DFT results

With r²SCAN ΔSCF on r²SCAN+rVV10 geometries, we obtain for an O atom (bonded to C, and to In of the surface) of intact adsorbed HCOOH on hydroxylated (111) surface of bixbyite-type In2O3 with a bridging OH coverage of 3.4 nm⁻² (coverage 0.56 per nm²) (remark: not checked against measurements; at best metastable, as a reacted form is lower) a core-level O 1s binding-energy shift (relative to O bonded to C in gaseous HCOOH) of -3.79 eV, an initial-state part of the O 1s shift (relative to O bonded to C in gaseous HCOOH) of -1.43 eV and a final-state (screening) part of the O 1s shift (relative to O bonded to C in gaseous HCOOH) of -2.36 eV. With PBEsol ΔSCF on HSE06 geometries, we obtain for an O atom (bonded to 2 Hf at 2.00 to 2.26 Å and 2 Zr at 2.22 to 2.28 Å; 3.2 Å from the defect's centre; 2.4 Å into the orthorhombic Hf0.5Zr0.5O2 from the interface) at an O vacancy with added F (charge +1; 0.4 Å into the orthorhombic Hf0.5Zr0.5O2 from the interface) in a stack of Hf0.5Zr0.5O2 (orthorhombic, (100) orientation) on SiO2 (amorphous) (remark: atoms' shifts narrowly missed their lab check; one small model of the interface; the alloy is an ordered stand-in) a core-level O 1s binding-energy shift (relative to the mean line inside the orthorhombic Hf0.5Zr0.5O2 without the defect) of 0.63 eV, an initial-state part of the O 1s shift (relative to the mean line inside the orthorhombic Hf0.5Zr0.5O2 without the defect) of 0.52 eV and a final-state (screening) part of the O 1s shift (relative to the mean line inside the orthorhombic Hf0.5Zr0.5O2 without the defect) of 0.11 eV. With PBEsol ΔSCF on HSE06 geometries, we obtain for an O atom (bonded to 1 Zn at 1.92 Å and 2 In at 2.03 to 2.12 Å; 2.9 Å from the defect's centre; 5.9 Å into the amorphous In3GaZn2O8 from the interface) at an O vacancy with added N (charge +1; 7.0 Å into the amorphous In3GaZn2O8 from the interface) in a stack of amorphous In3GaZn2O8 capped with amorphous Al2O3 (remark: atoms' shifts narrowly missed their lab check; one small model of the interface; includes a wider rearrangement of the stack) a core-level O 1s binding-energy shift (relative to the same atom without the defect) of 0.01 eV, an initial-state part of the O 1s shift (relative to the same atom without the defect) of -0.10 eV and a final-state (screening) part of the O 1s shift (relative to the same atom without the defect) of 0.11 eV. Calculations on an O atom (neighbours Ga at 1.90 Å (which has 4 O), Ga at 1.93 Å (4 O), Ga at 2.21 Å (5 O), In at 2.22 Å (6 O)) in amorphous In-Ga-Zn oxide (In:Ga:Zn = 3:2:1) (defect-free, quenched sample 4) with HSE06 ΔSCF on r²SCAN geometries (remark: not checked against measurements; a learned potential made the glass) yield a core-level O 1s binding-energy shift (relative to its element's mean in the defect-free film) of 0.68 eV. With LAK ΔSCF on r²SCAN geometries, we obtain for an O atom (neighbours Zn at 1.89 Å (which has 4 O), Zn at 1.92 Å (4 O), Zn at 2.00 Å (4 O), Zn at 2.13 Å (3 O); 3.31 Å from the defect) at an O vacancy (charge 0; the missing O was bonded to 1 Ga and 2 Zn; nearest metals Zn at 1.6 Å, Zn at 1.6 Å, Ga at 1.6 Å, Zn at 3.3 Å and Zn at 3.4 Å) in a-GaZnO (Ga:Zn = 1:2) (remark: not checked against measurements; a learned potential made the glass) a core-level O 1s binding-energy shift (relative to its element's mean in the defect-free film) of -0.19 eV. With r²SCAN ΔSCF on HSE06 geometries, we obtain for an O atom (bonded to 1 Si at 1.63 Å and 1 Zr at 1.94 Å with an angle of 130°; 3.1 Å from the defect's centre; 2.2 Å into the amorphous SiO2 from the SiO2/Hf0.5Zr0.5O2 interface nearest the channel's lower face) at interstitial H (charge -1; 2.5 Å into the amorphous SiO2 from the SiO2/Hf0.5Zr0.5O2 interface nearest the channel's lower face) in a stack of Hf0.5Zr0.5O2 on Si(001) with an interfacial SiO2 layer (remark: atoms' shifts narrowly missed their lab check; one small model of the interface; atoms move off their sites; a final state kept from drawing electrons into an empty level) a core-level O 1s binding-energy shift (relative to the same atom without the defect) of 0.03 eV. Calculations on an O atom (bonded to 1 H at 1.00 Å and 3 Hf at 2.17 to 2.31 Å; bonded to the added H; 3.3 Å into the amorphous HfO2 from the interface) at an O vacancy with added 2 H (charge +4; 1.0 Å into the amorphous HfO2 from the interface) in a stack of amorphous InGa3Zn2O8 capped with amorphous HfO2 with PBEsol ΔSCF on HSE06 geometries (remark: atoms' shifts narrowly missed their lab check; one small model of the interface; includes a wider rearrangement of the stack; the passivant doesn't stay bonded at the defect) yield a core-level O 1s binding-energy shift (relative to the mean line inside the amorphous HfO2 without the defect) of 1.81 eV, an initial-state part of the O 1s shift (relative to the mean line inside the amorphous HfO2 without the defect) of 1.23 eV and a final-state (screening) part of the O 1s shift (relative to the mean line inside the amorphous HfO2 without the defect) of 0.58 eV. With r²SCAN ΔSCF on r²SCAN+rVV10 geometries, we obtain for an O atom (in C4H12O4Ti; bonded to C and Ti; O-C 1.40 Å, O-Ti 1.77 Å) of reacted Ti(OMe)4 (turned into C4H12ClO4Ti (with Cl from the slab, on Si)) on Cl–Si(100)(2×1) with one Si–Cl bond per dimer atom (coverage 0.85 per nm²) (remark: not checked against measurements; other products may be lower) a core-level O 1s binding-energy shift (relative to O bonded to C and Ti in gaseous Ti(OMe)4) of 0.16 eV, an initial-state part of the O 1s shift (relative to O bonded to C and Ti in gaseous Ti(OMe)4) of 1.64 eV and a final-state (screening) part of the O 1s shift (relative to O bonded to C and Ti in gaseous Ti(OMe)4) of -1.48 eV. With HSE06 ΔSCF, we obtain for an O atom (bonded to 2 Si at 1.60 to 1.64 Å with an angle of 123°; 2.7 Å from the defect's centre; 2.3 Å into the amorphous SiO2 from the interface) at interstitial H (charge -1; 4.5 Å into the amorphous SiO2 from the interface) in a stack of amorphous Al2O3 on amorphous SiO2 (remark: atoms' shifts narrowly missed their lab check; one small model of the interface) a core-level O 1s binding-energy shift (relative to the same atom without the defect) of -0.91 eV. With r²SCAN ΔSCF, we obtain for an O atom (neighbours Ga at 1.94 Å (which has 5 O), In at 2.13 Å (6 O), In at 2.23 Å (6 O), In at 2.27 Å (6 O)) in a-InGaO (In:Ga = 2:1) (defect-free, quenched sample 3) (remark: not checked against measurements; a learned potential made the glass) a core-level O 1s binding-energy shift (relative to its element's mean in the defect-free film) of 0.29 eV. Calculations on a hydroxyl's O at interstitial H (charge +1) in amorphous In-Ga-Zn oxide (In:Ga:Zn = 5:1:3) with r²SCAN ΔSCF (remark: a learned potential made the glass; without the cell's charged background, about 0.2 eV higher per unit of positive charge; some sites aren't minima in HSE06; some sites include a lasting rearrangement of the glass) yield a core-level O 1s binding-energy shift (relative to its element's mean in the defect-free film, mean over 25 sites) of 1.41 eV, a core-level O 1s binding-energy shift (relative to its element's mean in the defect-free film, lowest of 25 sites) of 0.69 eV, a core-level O 1s binding-energy shift (relative to its element's mean in the defect-free film, highest of 25 sites) of 2.03 eV, a core-level O 1s binding-energy shift (relative to its element's mean in the defect-free film, mean over the 8 sites where it's bonded to 2 In and 1 Zn) of 1.38 eV and a core-level O 1s binding-energy shift (relative to its element's mean in the defect-free film, mean over the 7 sites where it's bonded to 3 In) of 1.32 eV. Calculations on the vacancy-H pair (V_O–H_i) in rhombohedral LaAlO3 [R-3c, #167] (charge +1, atom: O with 2 Al at 1.88 to 1.93 Å and 4 La at 2.59 to 2.81 Å, 2.6 Å from the defect) with r²SCAN ΔSCF (remark: such values missed their lab check; the H fills the vacancy) yield a core-level O 1s binding-energy shift (relative to the perfect crystal) of 0.22 eV, an initial-state part of the O 1s shift (relative to the perfect crystal) of 0.28 eV and a final-state (screening) part of the O 1s shift (relative to the perfect crystal) of -0.06 eV. With HSE06 ΔSCF, we obtain for an O atom (bonded to 2 Si at 1.63 to 1.64 Å with an angle of 150°; 0.0 Å from the defect's centre; 4.2 Å into the amorphous SiO2 from the interface) at an O dangling bond (backed by one Si) (charge 0; spin moment 1 μB; 4.2 Å into the amorphous SiO2 from the interface) in a stack of SiO2-covered Si(111) (remark: atoms' shifts narrowly missed their lab check; one small model of the interface; the mean of any spin-split line; atoms move off their sites; the defect has rebonded away from its first site) a core-level O 1s binding-energy shift (relative to the same atom without the defect) of -0.53 eV. With HSE06 ΔSCF on r²SCAN geometries, we obtain for an O atom (neighbours Zn at 1.94 Å (which has 4 O), Ga at 2.01 Å (5 O), Zn at 2.12 Å (4 O), In at 2.33 Å (6 O); 3.14 Å from the defect) at an O vacancy (charge +2; the missing O was bonded to 2 Ga and 2 Zn; nearest metals Ga at 1.9 Å, Zn at 2.4 Å, Ga at 2.4 Å, Zn at 2.5 Å and Zn at 3.6 Å) in amorphous InGaZnO_x (In/Ga/Zn molar ratio 2/1/3) (remark: not checked against measurements; a learned potential made the glass; includes a lasting rearrangement of the glass; without the cell's charged background, about 0.2 eV higher per unit of positive charge) a core-level O 1s binding-energy shift (relative to its element's mean in the defect-free film) of 0.36 eV. With PBEsol ΔSCF on HSE06 geometries, we obtain for an O atom (bonded to 3 Al at 1.77 to 1.79 Å; 1.7 Å from the defect's centre; 3.7 Å into the amorphous Al2O3 from the interface) at an O vacancy with added H (charge +3; 3.7 Å into the amorphous Al2O3 from the interface) in a stack of amorphous InGaZn4O7 capped with amorphous Al2O3 (remark: atoms' shifts narrowly missed their lab check; one small model of the interface; includes a wider rearrangement of the stack; atoms move off their sites; the passivant doesn't stay bonded at the defect; a lower structure may be missing) a core-level O 1s binding-energy shift (relative to the same atom without the defect) of 1.36 eV, an initial-state part of the O 1s shift (relative to the same atom without the defect) of 1.34 eV and a final-state (screening) part of the O 1s shift (relative to the same atom without the defect) of 0.02 eV. With r²SCAN ΔSCF on r²SCAN+rVV10 geometries, we obtain for an O atom (in C8H21HfO4; bonded to C and Hf; O-C 1.41 Å, O-Hf 1.94 Å; one of 2 alike) of reacted Hf(OEt)4 (turned into C8H21HfO4 (with H from the slab, on Ru)) on (0001) surface of ruthenium with every fcc hollow occupied by one hydrogen atom (coverage 0.63 per nm²) (remark: not checked against measurements; other products may be lower) a core-level O 1s binding-energy shift (relative to O bonded to C and Hf in gaseous Hf(OEt)4, a mean over 4 such atoms, after adding the adsorbate-free surface's work function) of -0.95 eV, an initial-state part of the O 1s shift (relative to O bonded to C and Hf in gaseous Hf(OEt)4, a mean over 4 such atoms, after adding the adsorbate-free surface's work function) of 0.72 eV and a final-state (screening) part of the O 1s shift (relative to O bonded to C and Hf in gaseous Hf(OEt)4, a mean over 4 such atoms, after adding the adsorbate-free surface's work function) of -1.67 eV. Calculations on an O atom (neighbours In at 2.06 Å (which has 6 O), Zn at 2.12 Å (5 O), Zn at 2.17 Å (5 O), In at 2.19 Å (4 O); H at 2.17 Å; 2.17 Å from the defect) at an O vacancy with one H 2.3 Å away (charge -1; as H on metal; the missing O was bonded to 3 In and 1 Ga; the metals nearest to the vacant site are Ga at 1.8 Å, In at 2.1 Å, In at 2.3 Å, In at 2.7 Å and Zn at 3.0 Å) in amorphous InGaZnO_x (In/Ga/Zn molar ratio 3/1/2) with HSE06 ΔSCF on r²SCAN geometries (remark: not checked against measurements; a learned potential made the glass; the structure isn't a minimum in HSE06; it may ionize in a larger cell; metals trap two of the electrons, and in HSE06 such forms are almost never as stable as charge +1; without the cell's charged background, about 0.2 eV higher per unit of positive charge) yield a core-level O 1s binding-energy shift (relative to its element's mean in the defect-free film) of -1.01 eV. With HSE06 ΔSCF, we obtain for an O atom (bonded to 2 Si at 1.67 to 1.68 Å with an angle of 139°; 1.7 Å from the defect's centre; at the interface) at a Si dangling bond (backed by two Si and one O) (charge 0; spin moment 1 μB; 0.7 Å into the Si from the interface) in a stack of HfSiO4-covered Si(001) (remark: atoms' shifts narrowly missed their lab check; one small model of the interface; the mean of any spin-split line) a core-level O 1s binding-energy shift (relative to the mean line inside the amorphous HfSiO4 without the defect) of -0.16 eV. With PBEsol ΔSCF on HSE06 geometries, we obtain for an O atom (bonded to 3 Al at 1.78 to 1.81 Å; 2.6 Å from the defect's centre; 5.3 Å into the amorphous Al2O3 from the other interface) at an O vacancy with added N (charge -1; 5.4 Å into the amorphous Al2O3 from the interface) in a stack of amorphous InGa3Zn2O8 capped with amorphous Al2O3 (remark: atoms' shifts narrowly missed their lab check; one small model of the interface; includes a wider rearrangement of the stack) a core-level O 1s binding-energy shift (relative to the same atom without the defect) of -0.33 eV, an initial-state part of the O 1s shift (relative to the same atom without the defect) of -0.30 eV and a final-state (screening) part of the O 1s shift (relative to the same atom without the defect) of -0.03 eV. Calculations on an O atom (of a hydroxyl; neighbours Ga at 1.88 Å (which has 4 O), In at 2.22 Å (5 O); H at 0.978 Å; 0.98 Å from the defect) at interstitial H (charge +1; as a hydroxyl; nearest metals Ga at 2.3 Å, Zn at 2.5 Å, In at 2.6 Å, Ga at 3.0 Å and In at 3.2 Å) in amorphous In-Ga-Zn oxide (In:Ga:Zn = 2:3:1) with r²SCAN ΔSCF (remark: a learned potential made the glass; without the cell's charged background, about 0.2 eV higher per unit of positive charge) yield a core-level O 1s binding-energy shift (relative to its element's mean in the defect-free film) of 1.75 eV. Calculations on an O atom (of a hydroxyl; neighbours Ga at 1.88 Å (which has 4 O), In at 2.10 Å (6 O); H at 0.974 Å; 0.97 Å from the defect) at interstitial H (charge -1; as a hydroxyl; nearest metals Ga at 2.5 Å, Ga at 2.6 Å, In at 2.8 Å, Ga at 2.8 Å and Ga at 3.6 Å) in amorphous InGaZnO_x (In/Ga/Zn molar ratio 1/4/1) with LAK ΔSCF on r²SCAN geometries (remark: a learned potential made the glass; metals trap two of the electrons, and in HSE06 such forms are almost never as stable as charge +1; without the cell's charged background, about 0.2 eV higher per unit of positive charge) yield a core-level O 1s binding-energy shift (relative to its element's mean in the defect-free film) of 1.13 eV. Calculations on an O atom (in C2H5O2; bonded to H and C; donating an H bond to O) of reacted acetic acid (turned into C2H5O2 (with H from the slab, on Si)) on α-cristobalite SiO2(101) (Si-H density 4.9 nm⁻²) (coverage 0.61 per nm²) with PBEsol ΔSCF on r²SCAN+rVV10 geometries (remark: not checked against measurements; other products may be lower) yield a core-level O 1s binding-energy shift (relative to O bonded to H and C in gaseous AcOH) of -1.78 eV. Calculations on an O atom (neighbours Zn at 1.91 Å (which has 4 O), Zn at 1.92 Å (4 O), In at 2.09 Å (5 O), Zn at 2.11 Å (5 O); 3.36 Å from the defect) at an O vacancy holding one H (charge -1; as H on metal; the missing O was bonded to 3 In; nearest metals In at 1.9 Å, In at 2.0 Å, In at 2.7 Å, Zn at 3.0 Å and Zn at 3.1 Å) in a-InZnO (In:Zn = 2:1) with r²SCAN ΔSCF (remark: not checked against measurements; a learned potential made the glass; it may ionize in a larger cell; metals trap two of the electrons, and in HSE06 such forms are almost never as stable as charge +1; without the cell's charged background, about 0.2 eV higher per unit of positive charge) yield a core-level O 1s binding-energy shift (relative to its element's mean in the defect-free film) of -0.07 eV. Calculations on an O atom (bonded to C, and to Al of the surface) of intact adsorbed hexafluoroacetylacetone (enol) on bare Al(111) (coverage 0.91 per nm²) with PBEsol ΔSCF on r²SCAN+rVV10 geometries (remark: not checked against measurements) yield a core-level O 1s binding-energy shift (relative to O bonded to C in gaseous Hhfac, after adding the adsorbate-free surface's work function) of -3.14 eV.